DFT-HSE06 predicts that HoTa7O19 in P-6c2 (remark: 4f levels left out) has a computed energy gap of 4.84 eV.
DFT-HSE06 gives AlCrF6 in Fm-3m a computed energy gap of 5.29 eV.
GW (G₀W₀@HSE06) gives GaNb3O9 in C2/c a computed energy gap of 6.12 eV.
DFT-PBEsol predicts that ThSi in Pnma has a computed energy gap of 0.00 eV.
DFT-HSE06 predicts that Sr3As4 in Fdd2 has a computed energy gap of 1.17 eV.
DFT-r2SCAN predicts that ZnAlPS in Pmm2 has a computed energy gap of 1.81 eV.
DFT-r2SCAN gives ordered CuTe0.5S0.5 in Pca21 a computed energy gap of 0.00 eV.
DFT-HSE06 predicts that CaCu2S2 in P-3m1 has a computed energy gap of 2.42 eV.
DFT-r2SCAN predicts that Cr5Ga in P-3m1 has a computed energy gap of 0.00 eV.
DFT-r2SCAN gives Cu2InAlSeS3 in P1 a computed energy gap of 1.03 eV.
r2SCAN+rVV10 predicts that V5Se8 in C2/m has a computed energy gap of 0.00 eV.
r2SCAN+U gives Li4Ni3Mn3W2O16 in Cm a computed energy gap of 1.23 eV.
DD-r2SCANH with spin-orbit coupling gives Ba3PbF8 in I4/mmm a computed energy gap of 8.61 eV.
DFT-r2SCAN predicts that AgZn2GaS4 in I-42m has a computed energy gap of 2.04 eV.
r2SCAN+rVV10 predicts that NaAgMnTe2 in P3m1 has a computed energy gap of 1.17 eV.
DD-r2SCANH with spin-orbit coupling predicts that chalcopyrite ZnSiAs2 in I-42d has a computed energy gap of 1.75 eV. Experimentally, it has a band gap of 1.7 eV (chalcopyrite, 300 K, direct).
DFT-HSE06 predicts that Ba2BN2Br in R-3m has a computed energy gap of 3.30 eV.
DFT-HSE06 predicts that BaSrMgTeO6 in F-43m has a computed energy gap of 4.24 eV.
DFT-HSE06 predicts that In2SnSe in I-42d has a computed energy gap of 0.13 eV.
DFT-HSE06 gives trigonal Te in P3121 a computed energy gap of 0.60 eV. Experimentally, it has a band gap of 0.32 eV (hexagonal, electrical conductivity).
GW (G₀W₀@r2SCAN) gives Bi2S6O21 in P-1 a computed energy gap of 7.37 eV.
DFT-HSE06 gives LaBiO3 in R3c a computed energy gap of 4.39 eV.
DFT-r2SCAN predicts that CaCr4C4 in I4/m has a computed energy gap of 0.00 eV.
DFT-HSE06 predicts that LiMgH3 in R3c has a computed energy gap of 5.15 eV.